Calculated properties

crystal & space group & system & functional & remark & result \\
\hline
α-aluminum oxide & - & V$_{\mathrm{Al}}$-C$_{\mathrm{Al}}$, charge +3, spin 5/2, about C1 symmetry, nucleus: O with 4 Al at 1.86 to 2.08 Å, 2.43 Å from the atom with the most spin & HSE & - & smallest-magnitude principal value of the ¹⁷O hyperfine tensor 0.72 MHz; intermediate-magnitude principal value of the ¹⁷O hyperfine tensor 0.89 MHz; oxygen-17 hyperfine interaction tensor eigenvalue farthest from zero -16.6 MHz; core correction A$_{1c}$ to the ¹⁷O Fermi-contact hyperfine coupling 4.88 MHz \\
Sb-doped Si (Fd-3m, 3.9×10²⁰ cm⁻³, 0.781 at.% substitutional Sb) & - & periodic dopants in charge state q = 0, undoped lattice parameters from r2SCAN, w/o SOC & LAK on r²SCAN geometries & the same calculation in HSE06 missed its lab check & theoretical change in the gap between the host-like VBM and CBM on doping -0.015 eV \\
MoSi$_{2}$ (molybdenum disilicide) & I4/mmm, tetragonal & silver diffusing by the vacancy mechanism, on the Si sublattice, in a pair with one Si vacancy & optB86b-vdW on r²SCAN geometries & not checked against measurements; may not be converged with the cell's size & binding energy of the solute–vacancy pair (positive values mean binding) -0.32 eV \\
the gas-phase dissociation SiCl2(AsH3) → SiCl2 + AsH3 & - & - & PBE0-D3(BJ)//ωB97X-D3(BJ) & not checked against measurements & bond cleavage energy at 0 K 0.33 eV \\
gaseous [AlMe2(OiPr)]2 & - & - & PBE0-D3(BJ) & - & d_Al-C (central atom-ligand bond) 1.960 Å; shortest centre–ligand Al–O bond length 1.854 Å; longest aluminum-oxygen distance from centre to ligand 1.857 Å; partial charge on the central Al from IAO population analysis 1.20 e; Q$_{Bader}$ of the central Al 2.42 e; separation of the two central atoms 2.814 Å \\
single gas-phase pair of neutral S and Sc atoms & - & most stable electronic state found within the spin-unrestricted approach & scalar-relativistic ωB97M-V & unlike r2SCAN's & twice the total spin projection (2S_z) at 1.2 Å 1 \\
OH-terminated amorphous HfO$_{2}$ (6.7 OH nm⁻²) & - & reaction [C4H9O3P]H* + MoCl5 → [C4H9O3P]MoCl4* + HCl at a full inhibitor layer of butylphosphonic acid (bound by BuPO3H2 + OH* → PC4H10O3* + H2O; 3.3 per nm²), less one molecule per cell,, 1.19 nm² periodic slab model & rev-vdW-DF2//r²SCAN+rVV10 & not checked against measurements; one patch of a glass that a learned potential made & ΔE$_{rxn}$ (separated reactants → separated products) -0.08 eV \\
Ru(0001) (clean surface) & - & reaction HfCl4 → HfCl3* + Cl* at a full inhibitor layer of bis(dimethylamino)dimethylsilane (bound by SiMe2(NMe2)2 → SiC6H17N2* + ½ H2; 1.9 per nm²), less one molecule per cell,, 1.57 nm² periodic slab model & rev-vdW-DF2//r²SCAN+rVV10 & not checked against measurements & E$_{TS}$ relative to the separated reactants -2.40 eV; activation barrier from the adsorbed state 0.23 eV; ΔE$_{TS}$, inhibited minus uninhibited surface, each at its best site -0.08 eV; energy of the adsorbed products relative to the separated reactants -2.46 eV \\